First-principles data

CoPt4 (space group R-3m, No. 166) was studied in r²SCAN, where its mean Bader effective charge QB of Co equals 0.56 e and its mean Bader effective charge QB of Pt equals -0.14 e.
Within r²SCAN, Hf2Se3 (space group Cc, No. 9) is found to have a Hf 5d partial density of states at the Fermi level per eV per Hf atom of 0.89 and a Se 4p partial density of states at the Fermi level per eV per Se atom of 0.10.
Within HSE, AgBSe2 (space group P-1) is found to have a theoretical minimum direct energy gap of 1.67 eV and a theoretical Eg^SOC of 1.65 eV.
Y2MgSn (space group P4/mmm, No. 123) was studied in r²SCAN, where its modulus of rigidity (G) equals 30.3 GPa, its Young's modulus equals 76.9 GPa, its Poisson ratio (ν) equals 0.27, its mass density equals 5.04 g cm⁻³, its bulk modulus equals 55.6 GPa and its universal anisotropy factor AU equals 1.6.
HfNi2Pd (space group P4/mmm, No. 123) was studied in r²SCAN, where its imaginary part of the interband dielectric function at 3 eV equals 27 and its imaginary part of the interband dielectric function at 5 eV equals 8.1.
Within r²SCAN+U, RaCe2Mn2O7 (space group I4/mmm, No. 139) is found to have an imaginary part of the interband dielectric function at 0.5 eV of 15, an imaginary part of the interband dielectric function at 0.75 eV of 4.0, an imaginary part of the interband dielectric function at 1 eV of 3.1, an imaginary part of the interband dielectric function at 1.25 eV of 4.9, an imaginary part of the interband dielectric function at 1.5 eV of 2.6 and an imaginary part of the interband dielectric function at 2 eV of 1.7.
Within r²SCAN, Ca4AuIn (space group P21/m) is found to have a closest Ca–Au contact distance of 2.94 Å and a closest Ca–In contact distance of 3.14 Å.
Rh3Pt2B2 (space group C2/m, No. 12) was studied in r²SCAN, where its mean atoms-in-molecules (AIM) basin volume for Rh equals 13.8 Å3, its mean atoms-in-molecules (AIM) basin volume for Pt equals 16.4 Å3 and its mean atoms-in-molecules (AIM) basin volume for B equals 5.9 Å3.